ordered Zr₀.₂₅Ti₀.₇₅O₂ (Cm, no. 8) (under biaxial strain of +2.4% in the (100) plane, other dimensions fixed) was studied in DFT (LDA), where its strain energy per atom equals 18.26 meV atom⁻¹ and its half-trace of the in-plane stress tensor (compression negative) equals 9.377 GPa.
NaMn₂InS₄ (I4̄2m, no. 121) was studied in PBE+U, where its calculated E_g^dir equals 2.288 eV.
Within HSE06@PBE, SnPbSeTe (Pmn2₁, no. 31) is found to have a calculated E_g^dir of 0.864 eV.
Within GW (G0W0@PBE), ordered W₀.₅Mo₀.₅Te₂ (P6̄m2, no. 187) is found to have a calculated E_g^dir of 1.251 eV.
Within EAM (force field), TaMo₂ (I4/mmm, no. 139) is found to have a V/N of 16 Å³ per atom.
ordered Ta₀.₄Nb₀.₆N (P6̄m2, no. 187) (ε_biax = -1.5% in the (0001) plane) was studied in PET-OMat-S (machine-learned potential), where its wavenumber of the lowest-lying optical phonon at the Brillouin zone centre (negative if imaginary) equals 86.73 1/cm.
InAlPAs (P3m1, no. 156) (ε_biax = +1% in the (0001) plane) was studied in DFT (LDA), where its wavenumber of the lowest-lying optical phonon at the Brillouin zone centre (negative if imaginary) equals 59.55 1/cm.
Within PBE+U, TlFeTiO₄ (Pnma, no. 62) is found to have a V/N of 13 Å³ per atom.
Ga₇As₆Sb (I4̄m2, no. 119) was studied in DFT-PBEsol, where its unit cell dimension a equals 4.056 Å, its c-axis lattice parameter equals 39.96 Å, its D_calc equals 5.351 g/cm³ and its mean nearest-neighbour (NN) spacing equals 2.471 Å.
Within DFT-PBE, W₂MoReSe₈ (P3m1, no. 156) (pressure: 6 GPa) is found to have a magnetic moment per atom of 0.0 μB/atom.
Ni₃Al₄ (C2/m, no. 12) ([001], [010] shear strain component = +0.75%) was studied in vdW-DF-cx, where its electronic density of states near the Fermi level (within about 0.2 eV) equals 0.493 states/eV per atom.
Within WC, Hg₃ZnSe₂TeS (Pm, no. 6) (ε_biax = +2% in the (001) plane) is found to have a strain energy per atom of 5.490 meV atom⁻¹ and a half-trace of the in-plane stress tensor (compression negative) of 1.558 GPa.
Within PBE+D3(BJ), In5GaSbBi5 (Pmm2) is found to have a V/N of 28 Å³ per atom.
Within WC, L12 TiZn₃ (Pm3̄m, no. 221) (remark: without LO-TO splitting) is found to have a highest phonon wavenumber at q = 0 (without LO–TO splitting) of 280 1/cm.
Li₂SeO₃ (Cc, no. 9) was studied in DFT (LDA) (remark: doubtful), where its average electron effective mass equals 1.08 m_0.
Nd₂CuS₄ (I4/mmm, no. 139) was studied in SevenNet-0 (machine-learned potential), where its shear modulus (VRH average) equals 23.78 GPa, its Young's modulus (Voigt–Reuss–Hill average) equals 65.84 GPa, its second-order elastic constant C11 equals 172.3 GPa, its second-order elastic constant C12 equals 53.05 GPa, its second-order elastic constant C13 equals 60.90 GPa and its second-order elastic constant C33 equals 159.0 GPa.
Within DFT-PBE, Hf3Zr2N5 (R-3m) (-1% biaxial strain in the (0001) plane) is found to have a unit cell dimension a of 3.198 Å, a c-axis lattice parameter of 39.89 Å, a D_calc of 11.11 g/cm³, a mean nearest-neighbour (NN) spacing of 2.262 Å, a min. N–1NN distance of 2.246 Å and a first-shell N bond distance (max.) of 2.312 Å.
Within SevenNet-l3i5 (machine-learned potential), ordered In₀.₅Al₁.₅O₃ (Cm, no. 8) (ε_biax = -1.6% in the (001) plane) is found to have a strain energy per atom of 2.297 meV atom⁻¹ and a half-trace of the in-plane stress tensor (compression negative) of -2.330 GPa.
A two-dimensional structure of lead selenite (PbSeO₃) (biaxially strained in plane by -0.75%) was studied in DFT-PBEsol, where its hole conductivity effective mass (directional harmonic mean) equals 2.280 m_0.
Within SCAN, scandium niobate (ScNbO₄) (Cmmm, no. 65) is found to have an average electron effective mass of 0.87 m_0.
ScB₅P₆ (P6̄2m, no. 189) was studied in PBE+D3(BJ), where its V/N equals 15 Å³ per atom.
Ca2AgSn (Amm2) (-1.2% biaxial strain in the (100) plane) was studied in DFT-PBEsol (remark: doubtful: the k-mesh, or the interpolation on it, may be too coarse), where its electronic density of states near the Fermi level (within about 0.2 eV) equals 0.534 states/eV per atom and its ⟨v_F⟩ equals 4.234 10⁵ m/s.
Within DFT-PBE, manganese aluminum (MnAl) (Pm3̄m, no. 221) (at the lattice parameters of MnZn) is found to have a mean nearest-neighbour (NN) spacing of 2.620 Å and an average nearest-neighbor distance at the 8-coordinate Al site of 2.620 Å.
Within DFT (LDA), YZrFe₂Co₂ (Imm2, no. 44) is found to have an electronic density of states near the Fermi level (within about 0.2 eV) of 1.139 states/eV per atom, a spin polarisation near the Fermi level of -27.93 % and a largest local spin magnetic moment μ_spin of 1.754 μ_B.